* the reaction RuH(PF3)* → RuH* + PF3* on Ru/Si-terminated CsCl-type RuSi(110): harmonic transition-state theory on rev-vdW-DF2 (remark: this method missed its lab check on barriers) log10 of the forward rate constant in s⁻¹ (200 °C) 0.9, log10 of the forward rate constant in s⁻¹ (300 °C) 2.9, log10 of the forward rate constant in s⁻¹ (400 °C) 4.3, log10 of the backward rate constant in s⁻¹ (300 °C, per site at unit coverages) 5.9